[transition-state theory on optB88-vdW//r2SCAN+rVV10] bare a-Al₂O₃, reaction [C6H6N]* + HfCl4 → Cl* + [C6H6N]HfCl3 at a full inhibitor layer of aniline (bound by aniline → C6H6N* + H*; 2.7 per nm²), A = 1.11 nm², P = 10 Pa (remark: not checked against measurements; from a constrained structure, not a true saddle; one patch of a glass that a learned potential made; the products lie above the transition state; with estimated vibrations): Arrhenius parameter Ea for the rate constant from the adsorbed state at 250 °C = 0.72 eV, lg(k/s⁻¹) for the reaction starting from the adsorbed state, 250 °C = 6.2, log10 of the reaction probability per surface collision at 250 °C = -2.5
[transition-state theory on r2SCAN+rVV10] β-Si₃N₄(0001) slab with surface densities of 6.0 nm⁻² for Cl and 6.0 nm⁻² for NH, reaction Cl* + Hf(NEtMe)4 → NEtMe* + HfCl(NEtMe)3 (Hf(NEtMe)4 = tetrakis(ethylmethylamido)hafnium), A = 1.50 nm², P = 10 Pa (remark: this method missed its lab check on sticking probabilities): Arrhenius parameter Ea for the rate constant from the adsorbed state at 250 °C = 2.47 eV, log10 of the prefactor of the reaction from the adsorbed state in s⁻¹ at 250 °C = 8.3, lg(k/s⁻¹) for the reaction starting from the adsorbed state, 250 °C = -15.5, log10 of the back-reaction rate constant in s⁻¹ at 250 °C = -21.6, log10 of the reaction probability per surface collision at 250 °C = -28.7
[transition-state theory on r2SCAN+rVV10] bare TiN(100), reaction Mo(CO)6 → Mo(CO)5* + CO*, 1.16 nm² cell, gas at 10 Pa (remark: this method missed its lab check on sticking probabilities; a higher saddle may lie on the way; an unconfirmed saddle): Arrhenius parameter Ea for the rate constant from the adsorbed state at 250 °C = 0.57 eV, log10 of the prefactor of the reaction from the adsorbed state in s⁻¹ at 250 °C = 13.7, lg(k/s⁻¹) for the reaction starting from the adsorbed state, 250 °C = 8.3, log10 of the back-reaction rate constant in s⁻¹ at 250 °C = 0.4, log10 of the gross forward rate per site in s⁻¹ at 250 °C, not corrected for the reverse reaction = 4.2
[transition-state theory on rev-vdW-DF2//r2SCAN+rVV10] bare Co(0001), reaction Hf(NMe2)4 → C8H23HfN4* + H* (by C-H scission; Hf(NMe2)4 = tetrakis(dimethylamido)hafnium) at a full inhibitor layer of butanal (bound by butanal → C4H7O* + ½ H2; 6.1 per nm²), less one molecule per cell,, 1.47 nm² cell, gas at 10 Pa (remark: not checked against measurements; an unconfirmed saddle; the inhibitors move aside, over an unknown barrier; the reference layer relaxed to a lower form; with estimated vibrations): Arrhenius parameter Ea for the rate constant from the adsorbed state at 250 °C = 1.85 eV, lg(k/s⁻¹) for the reaction starting from the adsorbed state, 250 °C = -7.9, log10 of the reaction probability per surface collision at 250 °C = -22.7
[transition-state theory on ωB97M-V//r2SCAN+rVV10] amorphous HfO₂ surface with an OH density of 6.7 nm⁻², reaction [C4H9S]* + ZrCp(NMe2)3 → NMe2* + [C4H9S]Zr(C5H5)(NMe2)2 (ZrCp(NMe2)3 = (cyclopentadienyl)tris(dimethylamido)zirconium) at a full inhibitor layer of butanethiol (bound by BuSH + OH* → C4H9S* + H2O; 3.3 per nm²), A = 1.19 nm², P = 10 Pa (remark: not checked against measurements; from a constrained structure, not a true saddle; one patch of a glass that a learned potential made; with estimated vibrations): Arrhenius parameter Ea for the rate constant from the adsorbed state at 250 °C = 1.11 eV, lg(k/s⁻¹) for the reaction starting from the adsorbed state, 250 °C = -1.0, log10 of the back-reaction rate constant in s⁻¹ at 250 °C = 5.6, log10 of the reaction probability per surface collision at 250 °C = -11.5
[transition-state theory on rev-vdW-DF2//r2SCAN+rVV10] amorphous SiO₂ surface with an OH density of 4.1 nm⁻², reaction Ru(tmm)(CO)3 → Ru(tmm)(CO)2* + CO (Ru(tmm)(CO)3 = tricarbonyl(trimethylenemethane)ruthenium) at a full inhibitor layer of (dimethylamino)dimethyl(octyl)silane (bound by SiMe2(nOct)(NMe2) + H* → SiC10H23* + C2H7N; 2.8 per nm²), less one molecule per cell,, A = 1.45 nm², P = 10 Pa (remark: not checked against measurements; an unconfirmed saddle; one patch of a glass that a learned potential made; the reference layer relaxed to a lower form; the slab has a lower form; with estimated vibrations): Arrhenius parameter Ea for the rate constant from the adsorbed state at 250 °C = 1.86 eV, lg(k/s⁻¹) for the reaction starting from the adsorbed state, 250 °C = -6.0, log10 of the back-reaction rate constant in s⁻¹ at 250 °C = 9.9, log10 of the reaction probability per surface collision at 250 °C = -18.7
[transition-state theory on rev-vdW-DF2//r2SCAN+rVV10] amorphous MoO3 with 4.1 OH per nm² (a model of molybdenum's native oxide), carrying the product of Ru(chd)(CO)3 → Ru(chd)(CO)2* + CO, reaction Ru(chd)(CO)2* + H2 → RuH(chd)(CO)2* + H* (with that H on an atom that held the fragment), A = 1.46 nm², P = 10 Pa (remark: not checked against measurements; a spin crossing wasn't calculated; one patch of a glass that a learned potential made; the precursor's own reaction is doubtful): Arrhenius parameter Ea for the rate constant from the adsorbed state at 250 °C = 0.89 eV, lg(k/s⁻¹) for the reaction starting from the adsorbed state, 250 °C = 3.2, log10 of the back-reaction rate constant in s⁻¹ at 250 °C = 2.0, log10 of the gross forward rate per site in s⁻¹ at 250 °C, not corrected for the reverse reaction = -5.8
[transition-state theory on rev-vdW-DF2//r2SCAN+rVV10] clean Ru(0001) surface, reaction SiH2(NEt2)2 → C8H21N2Si* + H* (by C-H scission; SiH2(NEt2)2 = bis(diethylamino)silane) at a full inhibitor layer of butanethiol (bound by BuSH → C4H9S* + ½ H2; 5.7 per nm²), A = 1.57 nm², P = 10 Pa (remark: not checked against measurements; a higher saddle may lie on the way; an unconfirmed saddle; the inhibitors move aside, over an unknown barrier; with estimated vibrations): Arrhenius parameter Ea for the rate constant from the adsorbed state at 250 °C = 3.04 eV, lg(k/s⁻¹) for the reaction starting from the adsorbed state, 250 °C = -17.8, log10 of the back-reaction rate constant in s⁻¹ at 250 °C = 9.8, log10 of the reaction probability per surface collision at 250 °C = -32.7
[transition-state theory on r2SCAN+rVV10] hydroxylated wurtzite ZnO(0001), with 5.6 bridging OH per nm², reaction MoCl5 → MoCl4* + Cl* at a full inhibitor layer of aniline (bound by aniline + OH* → C6H6N* + H2O; 4.9 per nm²), less one molecule per cell,, 1.44 nm² cell, gas at 10 Pa (remark: not checked against measurements; from a constrained structure, not a true saddle; the adsorbed precursor is ionized, so this holds only at about one per cell; the inhibitors move aside, over an unknown barrier; the polar slab has an unscreened field; the top may be a constrained point on the way into the layer; the top of the way in, as none of the reaction's own was located; with estimated vibrations): Arrhenius parameter Ea for the rate constant from the adsorbed state at 400 °C = 0.27 eV, log10 of the prefactor of the reaction from the adsorbed state in s⁻¹ at 400 °C = 12.2, lg(k/s⁻¹) for the reaction starting from the adsorbed state, 400 °C = 10.2, log10 of the gross forward rate per site in s⁻¹ at 400 °C, not corrected for the reverse reaction = 3.7
[transition-state theory on rev-vdW-DF2//r2SCAN+rVV10] bare CoSi2(111), ending in a Si-Co-Si trilayer, reaction MoCl5 → MoCl4* + Cl* at a full inhibitor layer of aniline (bound by aniline → C6H6N* + H*; 3.6 per nm²), less one molecule per cell,, 1.10 nm² cell, gas at 10 Pa (remark: not checked against measurements; from a constrained structure, not a true saddle; with estimated vibrations): Arrhenius parameter Ea for the rate constant from the adsorbed state at 400 °C = 0.57 eV, lg(k/s⁻¹) for the reaction starting from the adsorbed state, 400 °C = 8.9, log10 of the back-reaction rate constant in s⁻¹ at 400 °C = 2.5, log10 of the reaction probability per surface collision at 400 °C = -0.2
[transition-state theory on rev-vdW-DF2//r2SCAN+rVV10] clean W(110) surface, reaction Mo(CO)6 → Mo(CO)6* (between the inhibitors) at a full inhibitor layer of (dimethylamino)dimethyl(octyl)silane (bound by SiMe2(nOct)(NMe2) → SiC11H26N* + CH3*; 1.3 per nm²), A = 1.48 nm², P = 10 Pa (remark: not checked against measurements; from a constrained structure, not a true saddle; the inhibitors move aside, over an unknown barrier; the top may be a constrained point on the way into the layer; with estimated vibrations): Arrhenius parameter Ea for the rate constant from the adsorbed state at 250 °C = 0.69 eV, lg(k/s⁻¹) for the reaction starting from the adsorbed state, 250 °C = 5.4, log10 of the back-reaction rate constant in s⁻¹ at 250 °C = -18.0, log10 of the reaction probability per surface collision at 250 °C = -6.7
[transition-state theory on optB88-vdW//r2SCAN+rVV10] bare (001) face of TiSi₂ in the C54 structure (Strukturbericht notation), reaction C6H9* + H2 → hexyne + H* at a full inhibitor layer of 3-hexyne (bound by hexyne → C6H9* + H*; 2.6 per nm²), A = 1.57 nm², P = 10 Pa (remark: r2SCAN+rVV10 missed its lab check on layers' densities and losses; the slab has a lower form): Arrhenius parameter Ea for the rate constant from the adsorbed state at 250 °C = 0.67 eV, lg(k/s⁻¹) for the reaction starting from the adsorbed state, 250 °C = 6.1, log10 of the reaction probability per surface collision at 250 °C = -14.2
[transition-state theory on r2SCAN+rVV10] clean Pt(111) surface, reaction Hf(NMe2)4 → C8H23HfN4* + H* (by C-H scission; Hf(NMe2)4 = tetrakis(dimethylamido)hafnium) at a full inhibitor layer of acetic acid (bound by AcOH → C2H3O2* + ½ H2; 7.2 per nm²), A = 1.67 nm², P = 10 Pa (remark: not checked against measurements; an inhibitor lifts off the surface, over an unknown barrier; an unconfirmed saddle; includes a rearrangement of the surface; the inhibitors move aside, over an unknown barrier; with estimated vibrations): Arrhenius parameter Ea for the rate constant from the adsorbed state at 250 °C = 0.67 eV, log10 of the prefactor of the reaction from the adsorbed state in s⁻¹ at 250 °C = 9.2, lg(k/s⁻¹) for the reaction starting from the adsorbed state, 250 °C = 2.8, log10 of the reaction probability per surface collision at 250 °C = -11.9
[transition-state theory on r2SCAN+rVV10] clean Cu(111) surface, reaction Ru(tmm)(CO)3 → Ru(tmm)(CO)2* + CO* (Ru(tmm)(CO)3 = tricarbonyl(trimethylenemethane)ruthenium) at a full inhibitor layer of 1,3-diisopropylimidazol-2-ylidene (bound by IiPr → IiPr*; 1.3 per nm²), less one molecule per cell,, A = 1.48 nm², P = 10 Pa (remark: not checked against measurements; with estimated vibrations): Arrhenius parameter Ea for the rate constant from the adsorbed state at 250 °C = 0.45 eV, log10 of the prefactor of the reaction from the adsorbed state in s⁻¹ at 250 °C = 13.1, lg(k/s⁻¹) for the reaction starting from the adsorbed state, 250 °C = 8.8, log10 of the back-reaction rate constant in s⁻¹ at 250 °C = 2.2, log10 of the gross forward rate per site in s⁻¹ at 250 °C, not corrected for the reverse reaction = 4.2
[transition-state theory on r2SCAN+rVV10] clean Mo(110) surface, reaction [C4H9S]* + Si(NCO)4 → NCO* + [C4H9S]Si(NCO)3 at a full inhibitor layer of butanethiol (bound by BuSH → C4H9S* + ½ H2; 5.9 per nm²), A = 1.54 nm², P = 10 Pa (remark: not checked against measurements; from a constrained structure, not a true saddle; the top may be a constrained point on the way into the layer; with estimated vibrations): Arrhenius parameter Ea for the rate constant from the adsorbed state at 250 °C = 2.13 eV, log10 of the prefactor of the reaction from the adsorbed state in s⁻¹ at 250 °C = 7.6, lg(k/s⁻¹) for the reaction starting from the adsorbed state, 250 °C = -13.0, log10 of the back-reaction rate constant in s⁻¹ at 250 °C = 3.9, log10 of the reaction probability per surface collision at 250 °C = -26.9
[transition-state theory on rev-vdW-DF2//r2SCAN+rVV10] hydroxylated monoclinic ZrO2(-111), with 4.5 bridging OH per nm², carrying the product of Ru(dmbd)(CO)3 → Ru(dmbd)(CO)2* + CO, reaction Ru(dmbd)(CO)2* + H2 → Ru(dmbd)(CO)2(H2) (which leaves the surface), A = 1.33 nm², P = 10 Pa (remark: not checked against measurements): Arrhenius parameter Ea for the rate constant from the adsorbed state at 250 °C = 0.69 eV, lg(k/s⁻¹) for the reaction starting from the adsorbed state, 250 °C = 7.1, log10 of the back-reaction rate constant in s⁻¹ at 250 °C = 9.4, log10 of the reaction probability per surface collision at 250 °C = -6.2
[transition-state theory on optB88-vdW//r2SCAN+rVV10] clean Ir(111) surface, reaction MoCl5 → MoCl4* + Cl* at a full inhibitor layer of aniline (bound by aniline → aniline*; 1.3 per nm²), less one molecule per cell,, A = 1.59 nm², P = 10 Pa (remark: not checked against measurements; with estimated vibrations): Arrhenius parameter Ea for the rate constant from the adsorbed state at 400 °C = 0.38 eV, lg(k/s⁻¹) for the reaction starting from the adsorbed state, 400 °C = 10.3, log10 of the back-reaction rate constant in s⁻¹ at 400 °C = 9.8, log10 of the gross forward rate per site in s⁻¹ at 400 °C, not corrected for the reverse reaction = 4.1
[transition-state theory on rev-vdW-DF2//r2SCAN+rVV10] Si(100)-(2×1), with one H on each dimer atom, carrying the product of Mo(MeCp)(CO)2(NO) → Mo(MeCp)(CO)(NO)* + CO, reaction MoH(MeCp)(CO)(NO)* + H2 → MoH2(CO)(NO)* + MeCpH, A = 1.18 nm², P = 10 Pa (remark: not checked against measurements; a lower path may exist): Arrhenius parameter Ea for the rate constant from the adsorbed state at 250 °C = 1.41 eV, lg(k/s⁻¹) for the reaction starting from the adsorbed state, 250 °C = -4.5, log10 of the gross forward rate per site in s⁻¹ at 250 °C, not corrected for the reverse reaction = -11.3
[transition-state theory on optB88-vdW//r2SCAN+rVV10] hydroxylated hexagonal La2O3(0001), with 10.0 OH per nm², reaction Ru(tmm)(CO)3 → RuC7H6O3* (in which the surface's O-H bond parts; Ru(tmm)(CO)3 = tricarbonyl(trimethylenemethane)ruthenium) at a full inhibitor layer of aniline (bound by aniline + OH* → C6H6N* + H2O; 3.3 per nm²), 1.20 nm² cell, gas at 10 Pa (remark: not checked against measurements; the inhibitors move aside, over an unknown barrier; the slab has a lower form; the surface has many forms, and lower ones may exist; with estimated vibrations): Arrhenius parameter Ea for the rate constant from the adsorbed state at 250 °C = 1.84 eV, lg(k/s⁻¹) for the reaction starting from the adsorbed state, 250 °C = -5.4, log10 of the reaction probability per surface collision at 250 °C = -15.2
[transition-state theory on rev-vdW-DF2//r2SCAN+rVV10] H-terminated Ge(100)-(2×1), one H per surface dimer atom, reaction Ge-H* + B2H6 → Ge-B2H5* + H2, A = 1.28 nm², P = 10 Pa (remark: this method missed its lab check on sticking probabilities; a higher saddle may lie on the way; other bonds change too; the saddle may be that of another motion): Arrhenius parameter Ea for the rate constant from the adsorbed state at 250 °C = 1.22 eV, lg(k/s⁻¹) for the reaction starting from the adsorbed state, 250 °C = -0.1, log10 of the back-reaction rate constant in s⁻¹ at 250 °C = -1.8, log10 of the reaction probability per surface collision at 250 °C = -13.6
[transition-state theory on r2SCAN+rVV10] bare cubic TaN(100), distorted, reaction Hf(NMe2)4 → C8H23HfN4* + H* (by C-H scission, on the surface's metal atoms; Hf(NMe2)4 = tetrakis(dimethylamido)hafnium) at a full inhibitor layer of aniline (bound by aniline → C6H6N* + ½ H2; 3.9 per nm²), less one molecule per cell,, A = 1.54 nm², P = 10 Pa (remark: not checked against measurements; from a constrained structure, not a true saddle; the ideal slab's distortion is peculiar to this cell; with estimated vibrations): Arrhenius parameter Ea for the rate constant from the adsorbed state at 250 °C = 1.06 eV, log10 of the prefactor of the reaction from the adsorbed state in s⁻¹ at 250 °C = 6.6, lg(k/s⁻¹) for the reaction starting from the adsorbed state, 250 °C = -3.6
[transition-state theory on optB88-vdW//r2SCAN+rVV10] bare TiC(100), reaction [C4H9S]* + Hf(NMe2)4 → NMe2* + [C4H9S]Hf(NMe2)3 (Hf(NMe2)4 = tetrakis(dimethylamido)hafnium) at a full inhibitor layer of butanethiol (bound by BuSH → C4H9S* + H*; 2.5 per nm²), less one molecule per cell,, 1.21 nm² cell, gas at 10 Pa (remark: not checked against measurements; crowded by its periodic images; from a constrained structure, not a true saddle; with estimated vibrations): Arrhenius parameter Ea for the rate constant from the adsorbed state at 250 °C = 1.46 eV, lg(k/s⁻¹) for the reaction starting from the adsorbed state, 250 °C = -1.0